BaIrGa6 (space group P4/mmm), K substituting for Ba, 1 in 4 by r2SCAN → substitution energy 1.71 eV
YCoSn intermetallic (space group Pnma), Al(Co), 1 out of 8 by optPBE-vdW (remark: doubtful: it includes the strain energy of another functional's geometry) → substitution energy -0.14 eV